tetragonal VZn$_{2}$Ga (P4/mmm) was studied in hybrid DFT (HSE06), where its N(E) within ~0.4 eV of E$_{F}$ equals 0.231 states/eV per atom. orthorhombic Ti$_{3}$VO$_{8}$ (Immm) was studied in DFT (PBEsol), where its N(E) within ~0.4 eV of E$_{F}$ equals 0.307 states/eV per atom, its spin polarization near the Fermi level equals 79.08 % and its largest single-site spin moment (m$_{max}$) equals 0.715 Bohr magnetons. Al$_\text{Si}$ (next to 6 Fe, 1 Ir and 6 Si) in rhombohedral Fe$_{3}$IrSi$_{4}$ (R3) (on 1 of 16 sublattice sites) was studied in optB86b-vdW, where its N(E) within ~0.4 eV of E$_{F}$ equals 0.773 states/eV per atom, its spin polarization near the Fermi level equals -3.30 %, its total magnetization of the cell equals 6.141 Bohr magnetons and its largest single-site spin moment (m$_{max}$) equals 0.858 Bohr magnetons. A neutral Sr vacancy in SrIn5 (F-43m) (24-atom cell) was studied in hybrid DFT (HSE06) (remark: doubtful), where its N(E) within ~0.4 eV of E$_{F}$ equals 0.430 states/eV per atom. A neutral Sc interstitial in Sc4SbTe3 (Cmmm) (32-atom cell) was studied in DFT (PBEsol), where its N(E) within ~0.4 eV of E$_{F}$ equals 0.692 states/eV per atom. orthorhombic Ti$_{5}$Ta$_{2}$Nb (Fmm2) was studied in MS-PBEl, where its N(E) within ~0.4 eV of E$_{F}$ equals 1.321 states/eV per atom. tetragonal TaW$_{7}$ (P4/mmm) was studied in SOGGA, where its N(E) within ~0.4 eV of E$_{F}$ equals 0.398 states/eV per atom. Within DFT (r2SCAN), monoclinic Y$_{3}$Ru$_{3}$Zn$_{8}$ (C2/m) is found to have a N(E) within ~0.4 eV of E$_{F}$ of 0.566 states/eV per atom. Within DFT (r2SCAN), Ruddlesden-Popper Sr$_{3}$Fe$_{2}$O$_{6}$ (remark: not the ground state) is found to have a N(E) within ~0.4 eV of E$_{F}$ of 0.160 states/eV per atom, a spin polarization near the Fermi level of -47.96 % and a largest single-site spin moment (m$_{max}$) of 3.775 Bohr magnetons. Se$_\text{As}$ (8-fold site) in rhombohedral KCd$_{4}$As$_{3}$ (R$\bar{3}$m) (on 1 of 12 sublattice sites) was studied in DFT (PBEsol), where its N(E) within ~0.4 eV of E$_{F}$ equals 0.124 states/eV per atom. Within r2SCAN-L, Nb2MoReS8 (Imm2) is found to have a N(E) within ~0.4 eV of E$_{F}$ of 0.514 states/eV per atom. Within DFT (PBEsol), neutral Co$_\text{Fe}$ (next to 4 Fe, 4 Mn and 4 Ni) in monoclinic MnFe$_{4}$CoNi$_{2}$ (P2/m) (calculated in a cell of 32 atoms) (remark: doubtful) is found to have a N(E) within ~0.4 eV of E$_{F}$ of 1.146 states/eV per atom, a spin polarization near the Fermi level of -4.86 %, a total magnetization of the cell of 33.63 Bohr magnetons and a largest single-site spin moment (m$_{max}$) of 2.328 Bohr magnetons. Zn$_\text{Ga}$ in cubic Ti$_{6}$Ga$_{2}$C (Fm$\bar{3}$m) (on 1 of 8 sublattice sites) was studied in hybrid DFT (HSE06), where its N(E) within ~0.4 eV of E$_{F}$ equals 0.620 states/eV per atom, its spin polarization near the Fermi level equals -9.42 %, its total magnetization of the cell equals 13.87 Bohr magnetons and its largest single-site spin moment (m$_{max}$) equals 0.356 Bohr magnetons. Au$_\text{Cu}$ (site 2 of 2) in monoclinic Co$_{3}$AgCu (Pm) (on 1 of 8 sublattice sites) was studied in DFT (r2SCAN), where its N(E) within ~0.4 eV of E$_{F}$ equals 0.701 states/eV per atom, its spin polarization near the Fermi level equals -61.83 %, its total magnetization of the cell equals 44.74 Bohr magnetons and its largest single-site spin moment (m$_{max}$) equals 2.034 Bohr magnetons. Ta6InSn (Pm-3) was studied in DFT (PBEsol), where its N(E) within ~0.4 eV of E$_{F}$ equals 1.128 states/eV per atom and its max. Γ phonon freq. (computed cell) equals 197.6 cm⁻¹. Neutral V$_\text{Zr}$ in hexagonal ordered Hf$_{0.75}$Zr$_{0.25}$N (P$\bar{6}$m2) (calculated in a cell of 32 atoms) was studied in AM05, where its N(E) within ~0.4 eV of E$_{F}$ equals 0.248 states/eV per atom.